Computed values

DFT-r2SCAN predicts that SnScSbO6 in P312 has a density of 5.88 g/cm³, an energy above competing phases of 62 meV/atom and a cohesive energy of 5.25 eV/atom.
DFT-PBE predicts that a (1 1 0)-oriented surface of C11b MoGe2 has a work function of 4.2 eV.
the learned potential PET-MAD (on structures that it relaxed and DFT didn't) predicts that Ca3N2 in R-3c (ion: Ca, by: vacancy) has a migration barrier for Ca by vacancies, by a learned potential of 0.67 eV and a migration barrier for Ca by vacancies in all three directions, by a learned potential of 0.67 eV.
GW (G0W0@r²SCAN) gives HfOS in P213 (start: r²SCAN) a calculated band gap of 4.3 eV.